Computed values

[r2SCAN on HSE06 geometries] diamond cubic Si (Fd-3m), Zn on Si's site next to interstitial Cu, charge +1, spin 1, about C3v symmetry, nucleus: Si with 4 Si at 2.36 to 2.37 Å, 3.79 Å from the atom with the most spin, mean of 6 alike (remark: the ground state is unsure; probably depends on the cell's size): spin density integrated over the atom's Voronoi cell = 0.029 electrons